First-principles data

PET-OMAD-S (machine-learned potential) run on half-Heusler hafnium nickel tin (F-43m) finished: K_0 = 123 GPa
r²SCAN run on tetragonal Ge2Si2TaW (P4mm) finished: K_0 = 192 GPa
PBEsol run on orthorhombic MoN2V (Imm2) finished: K_0 = 372 GPa
PET-OMAD-S (machine-learned potential) run on tetragonal MgPb2S2Se (I4/mmm) finished: K_0 = 52 GPa